rev-vdW-DF2//r2SCAN+rVV10 gives the removal of one surface atom as SiF(g) on Cl-terminated Si(100)-(2×1), one Cl per dimer atom, after substituting F for 0.8 Cl per nm² (1.18 nm² surface cell) (remark: not checked against measurements; an upper bound) a removal energy (at the easiest site found, with any ligands taken from the surface) of 5.64 eV.
HSE06//r2SCAN+rVV10 predicts that the removal of one surface atom as ZnF2(g) on fluorinated wurtzite ZnO(0001) surface with 5.6 bridging F atoms per nm², following uptake of 3.7 HF molecules per nm² (1.08 nm² surface cell) (remark: not checked against measurements; a rebuilt layer, which a real surface needn't reach; an upper bound; the polar slab has an unscreened field) has a removal energy (at the easiest site found, with any ligands taken from the surface) of 3.36 eV.
rev-vdW-DF2//r2SCAN+rVV10 gives the removal of one surface atom as HfBr4(g) on (-111) surface of monoclinic HfO2, bare at first, after ligand exchange of 1.5 O per nm² at a ratio of 2 Br per O (1.31 nm² surface cell) (remark: not checked against measurements; an upper bound) a removal energy (at the easiest site found, with any ligands taken from the surface) of 8.01 eV.
RPBE//r2SCAN+rVV10 predicts that the removal of one surface atom as PtCl2(g) on Cl adsorbed on clean Pt(110), coverage 2.3 nm⁻² (0.87 nm² surface cell) (remark: not checked against measurements; an upper bound; its electronic state is in doubt; r2SCAN+rVV10's magnetism here may be an artefact) has a removal energy (at the easiest site found, with any ligands taken from the surface) of 3.40 eV.